Calculated properties

When Pb2FeTaO6 (Fm-3m) (spins ferromagnetic) is calculated with hybrid DFT (HSE06), the theoretical band gap is 3.12 eV.
We ran PBE0@PBE on trigonal Na2 O1 S1 (P31m) ((0001) in-plane biaxial strain of +1%) and found that its theoretical band gap is 3.12 eV.
We ran HSE06@PBE on tetragonal strontium zirconate ([001] axis strained uniaxially by +0.8%) and found that its theoretical band gap is 5.50 eV.
We ran PBE+D3(BJ) on cubic Cd3 Te4 Zn1 (P-43m) and found that its theoretical band gap is 0.85 eV.